Calculated properties

formula, space group, theory, remark, result
(-221) twinning interface in monoclinic HfO2, -, DFT (r2SCAN), may depend on the cell's size, shortest Hf–Hf interatomic distance 3.28 Å; shortest Hf-O distance 1.93 Å; shortest O–O interatomic distance 2.38 Å
Hf2P, Pnnm, rev-vdW-DF2, -, nearest-neighbour Hf-Hf distance 3.018 Å; minimum Hf-P distance 2.591 Å
Hf5Si3, P63/mcm, rev-vdW-DF2, -, nearest-neighbour Hf-Hf distance 2.740 Å; minimum Hf-Si distance 2.697 Å; nearest-neighbour Si-Si distance 3.235 Å
hcp Hf (21-32) twin boundary, -, DFT (r2SCAN), -, minimum Hf–Hf separation 2.80 Å